First-principles data

compound & case & theory & remark & initial-state Zn 1s core-level shift (CLS) from the mean Zn binding energy in the defect-free film [eV] & Zn 1s binding energy shift in the initial-state approximation, relative to the same atom without the defect [eV] \\
\hline
amorphous InGaZnO4 & Zn atom (bonded to 4 O; to 5 O without the defect; 2.20 Å from the defect) at an O vacancy (charge 0; the missing O was bonded to 1 Ga and 2 Zn; nearest metals Ga at 1.5 Å, Zn at 1.5 Å, Zn at 2.2 Å, Ga at 3.2 Å and Ga at 3.6 Å) & DFT-r2SCAN & not checked against measurements; a learned potential made the glass; with the core hole its sign may differ & -0.06 & 0.54 \\